Calculated properties

rev-vdW-DF2 gives Nb in place of one Cu atom 2.5 Å below the Cu(110) surface a perpendicular height of niobium measured from the outermost atoms of the clean surface of -2.37 angstrom, a Nb offset from the lattice site of 0.10 angstrom, a distance from the niobium atom to its nearest copper neighbor of 2.52 angstrom, a Nb Bader charge of 0.99 e and a Δr$_{max}$ (host atoms) of 0.15 angstrom.